When F on O's site next to F on O's site in cubic Y2O3 [Ia-3] (charge +1, spin 1/2, about C1 symmetry, nucleus: Y with 6 O at 2.28 to 2.33 Å, 3.89 Å from the atom with the most spin) is calculated with DD-PBE0 on HSE06 geometries (remark: hardly checked against measurements for such a metal; this charge is never the stable one; the orbital term is left out, and may be large; the isotropic part lacks core polarization), the isotropic HFCC of ⁸⁹Y is -18.8 MHz and the anisotropic ⁸⁹Y hyperfine parameter b (A∥ = a + 2b) is -1.13 MHz.